Computed values

crystal, symmetry, case, method, remark, result
Zr2Sn, I4/mmm, -, PBEsol, -, phonon-limited resistivity at 300 K 50.0 μΩ cm
ZrNiCuZn, F-43m, -, r2SCAN, -, volume 14.3 Å³/atom
NaGaSiO4, I-4, -, PBEsol, -, formation energy -2.36 eV/atom
Nb4InB2P, P-6m2, -, optB88-vdW, -, volume 15.6 Å³/atom
CsRb2BiF6, R3, -, PET-MAD-S 1.6 (machine-learned potential), -, shear modulus (Hill average) 6.82 GPa; Young's modulus (Hill average) 18.53 GPa; elastic constant C11 45.99 GPa; elastic constant C12 30.43 GPa; elastic constant C13 16.91 GPa; elastic constant C33 17.02 GPa
La2MnO4, I4/mmm, -, vdW-DF2, not the ground state, net magnetic moment 0.59 μB/atom
B4N2AsP, Pm, -, GFN1-xTB (tight binding), doubtful: the cell and its end members may not have kept one structure, energy of mixing from B2NP and B2NAs in the Pmn21 structure 21.50 meV/atom
La2Zn2AlGa, Cm, -, PBEsol, -, density of states within about 0.4 eV of the Fermi level 0.598 states/eV per atom; shear modulus (Hill average) 42.04 GPa; Young's modulus (Hill average) 102.5 GPa; highest zone-centre vibration of the computed cell 271.2 cm⁻¹; energy of mixing from LaZnAl and LaZnGa in the Imm2 structure 0.657 meV/atom; Poisson's ratio (Hill average) 0.219
ZrCo3Si2, P6/mmm, -, HSE06, without LO-TO splitting, highest zone-center phonon frequency 493 cm-1
Ba3SiSe2S2O, Cm, -, MACE-MPA-0 (machine-learned potential), -, bulk modulus 32 GPa
La2Ni2Zn, Immm, -, r2SCAN, -, "density of states within about 0.2 eV of the Fermi level 0.765 states/eV per atom; Drude plasma energy (mean over directions) 3.412 eV; resistivity times mean free path, ρλ (mean over directions) 15.88 10⁻¹⁶ Ω m²"
CsRbH2Te2, Pm, -, r2SCAN+SOC, -, hole mass (harmonic mean over directions) 0.728 m_e
Cu4Zr2Se3S3, Cm, -, HSE06, -, calculated band gap 1.36 eV
Sr3ZnGa3Si2, P-62m, -, HISS, -, density of states within about 0.2 eV of the Fermi level 0.226 states/eV per atom
Zr3Nb3Ir2, Pmm2, on the lattice of Ti3Nb3Ir2, HSE06, -, calculated band gap 0.00 eV
MgTi2C, P63/mmc, -, AM05+SOC, doubtful: it includes the strain energy of another functional's geometry, formation energy -0.48 eV/atom